Computed values

| Compound | Symmetry | Functional | Shear modulus (Hill average) [GPa] | Young's modulus (Hill average) [GPa] | Elastic constant C11 [GPa] | Elastic constant C12 [GPa] | Elastic constant C13 [GPa] | Elastic constant C33 [GPa] |
|---|---|---|---|---|---|---|---|---|
| Ta₂NbRu₃ | P4/mmm, no. 123 | PET-MAD-S 1.6 (machine-learned potential) | 48.54 | 134.4 | 298.6 | 134.8 | 164.2 | 233.0 |